Computed values

- Ga₂AsSb (P1), substitutional tin impurity at the gallium site (Sn_Ga) (site 4 of 4), 1-in-16 replacement: PBEsol (remark: doubtful) energy of substitution 0.91 eV
- MoZr₂Si₂ (P4/mbm), substitutional gallium impurity at the silicon site (Ga_Si), 1-in-12 replacement: r²SCAN+SOC energy of substitution 0.70 eV